DFT results

Calculations on TaCl5 adsorbed on a full inhibitor layer of aniline (bound by aniline → C6H6N* + ½ H2; 2.7 per nm²) on clean W(110) surface (1.48 nm² cell) with r2SCAN+rVV10 (remark: not checked against measurements) yield a molecular adsorption energy (negative if bound) of -1.31 eV.

With ωB97M-V//r2SCAN+rVV10, we obtain for bis(ethylbenzene)molybdenum adsorbed on unpassivated a-HfO<sub>2</sub> slab without adsorbates (1.19 nm² cell) (remark: not checked against measurements; crowded by its periodic images; one patch of a glass that a learned potential made) a molecular adsorption energy (negative if bound) of -1.72 eV.

With optB88-vdW//r2SCAN+rVV10, we obtain for Mo(CO)6 adsorbed on bare Cu(100) (1.01 nm² cell) (remark: not checked against measurements) a molecular adsorption energy (negative if bound) of -0.44 eV.

With r2SCAN+rVV10, we obtain for HCl adsorbed on a full inhibitor layer of acetic acid (bound by AcOH + OH* → C2H3O2* + H2O; 0.7 per nm²) on SiOCH, modeled as methylated amorphous SiO<sub>2</sub> with 2.8 Si-CH<sub>3</sub> and 1.4 OH per nm² (1.45 nm² cell) (remark: this method missed its lab check on layers' densities and losses; one patch of a glass that a learned potential made; the slab may have a lower form) a molecular adsorption energy (negative if bound) of -0.38 eV.

With r2SCAN+rVV10, we obtain for WCl5 adsorbed on a full inhibitor layer of acetic acid (bound by AcOH → C2H3O2* + ½ H2; 5.6 per nm²), less one molecule per cell, on pristine TiN(100) (1.78 nm² cell) (remark: not checked against measurements) a molecular adsorption energy (negative if bound) of -2.83 eV.

With rev-vdW-DF2//r2SCAN+rVV10, we obtain for tricarbonyl(trimethylenemethane)ruthenium adsorbed on a full inhibitor layer of phenylphosphonic acid (bound by PhPO3H2 → PC6H6O3* + ½ H2; 1.9 per nm²), less one molecule per cell, on clean Ru(0001) surface (1.57 nm² cell) (remark: not checked against measurements) a molecular adsorption energy (negative if bound) of -3.36 eV.